{"formula": "MnFeTi2O6", "sg": "#146", "case": "manganese-site cobalt, substitution level 1/4", "xc": "r2SCAN meta-GGA", "mean density of states in a window of roughly ±0.4 eV centred on EF [states/eV per atom]": 0.231, "net μ_spin per cell [μ_B]": 0.000, "largest local spin magnetic moment μ_spin [μ_B]": 3.716}
{"formula": "Ni3Zn2O8", "sg": "#186", "case": "neutral vacancy on the zinc sublattice (4-fold site), 26-atom supercell", "xc": "LAK", "net μ_spin per cell [μ_B]": 2, "largest local spin magnetic moment μ_spin [μ_B]": 0.458}
{"formula": "Ba2Pd4Bi3As", "sg": "#107", "xc": "DFT (PBEsol)", "remark": "doubtful: the cell and its end members may not have kept one structure", "E_mix (ref. BaPd2As2 and BaPd2Bi2, both P4/mmm) [meV/atom]": 18.33}
{"formula": "B3NP2(100) slab", "sg": "#44", "case": "t_film = 7.5 Å", "xc": "LAK", "E_vac − E_CBM [eV]": 4.50}
{"formula": "ordered Mg0.5Zn0.5O", "sg": "#156", "case": "oxygen-site nitrogen (next to 1 Mg and 3 Zn), doped with 5.56% nitrogen and biaxially strained by +2.4% in the (0001) plane", "xc": "DFT (PBE)", "computed widest band gap in the vicinity of the Fermi level [eV]": 1.102, "computed gap between the highest occupied and lowest unoccupied levels [eV]": 0.293, "expt.": "Mg0.5Zn0.5O (alloy): band gap 4.5 eV (film)"}
{"formula": "ordered In0.5Ga0.5P0.5As0.5", "sg": "#156", "case": "neutral indium-on-arsenic antisite (next to 1 Ga and 3 In), 32-atom host supercell, chemical potentials taken from the elemental phases", "xc": "SCAN", "remark": "doubtful: it includes the strain energy of another functional's geometry", "E_form [eV]": 1.65}
{"formula": "AgP2VSe6", "sg": "C2", "case": "sheet, 1 layer", "xc": "rev-vdW-DF2", "remark": "doubtful: the cells may differ in a second way, such as a distortion that only some of them made, so their differences needn't come from the stated change", "energy of cleavage [J/m^2]": 0.30}
{"formula": "MoGeSi", "sg": "#107", "case": "neutral silicon-on-molybdenum antisite, 27-atom host supercell, chemical potentials taken from the elemental phases", "xc": "DFT (PBEsol)", "E_form [eV]": 4.53}
{"formula": "ordered MoSe0.25Te1.75", "sg": "#156", "case": "neutral vacancy on the tellurium sublattice (site 1 of 7), 36-atom host supercell, chemical potentials taken from the elemental phases", "xc": "DFT-LDA", "remark": "doubtful: it includes the strain energy of another functional's geometry", "E_form [eV]": 2.85}
{"formula": "2H-SiC", "sg": "#186", "case": "carbon-site nitrogen, substitution level 1/24", "xc": "DFT (PBEsol)", "computed widest band gap in the vicinity of the Fermi level [eV]": 2.115, "computed gap between the highest occupied and lowest unoccupied levels [eV]": 0.000, "expt.": "undoped SiC (2H, P63mc): band gap 3.33 eV (indirect, exciton gap)"}
{"formula": "CdCr2Se4", "sg": "#141", "case": "selenium-site chlorine, substitution level 1/16", "xc": "DFT (PBEsol)", "remark": "doubtful: the moment doesn't fit the electron count, so bands are partly filled on this k-mesh", "net μ_spin per cell [μ_B]": 24.89, "largest local spin magnetic moment μ_spin [μ_B]": 3.136}
{"formula": "ordered Hf0.5Ti1.5N(010) slab", "sg": "#38", "case": "t_film = 13.9 Å", "xc": "DFT (PBE)", "mean density of states in a window of roughly ±0.2 eV centred on EF [states/eV per atom]": 0.694}
{"formula": "Ca3PCl3", "sg": "Pm-3m", "case": "neutral Ca vacancy, 28-atom cell", "xc": "rSCAN", "remark": "doubtful: the moment doesn't fit the electron count, so bands are partly filled on this k-mesh", "computed widest band gap in the vicinity of the Fermi level [eV]": 1.852, "computed gap between the highest occupied and lowest unoccupied levels [eV]": 0.000}
{"formula": "PbI2", "sg": "#186", "case": "neutral vacancy on the lead sublattice (site 1 of 2), Pb-rich case, periodic cell with 36 atoms", "xc": "vdW-DF-cx", "remark": "doubtful: it includes the strain energy of another functional's geometry", "E_form [eV]": 3.40}
{"formula": "Ta2W3CN4", "sg": "#187", "case": "nitrogen-site oxygen (next to 6 W), 25% O doping", "xc": "rSCAN", "mean density of states in a window of roughly ±0.4 eV centred on EF [states/eV per atom]": 0.309}
{"formula": "YGaO3", "sg": "C2/m", "case": "(001) surface, 18.1 Å film", "xc": "DFT (PBE)", "E_vac − E_CBM [eV]": 4.91}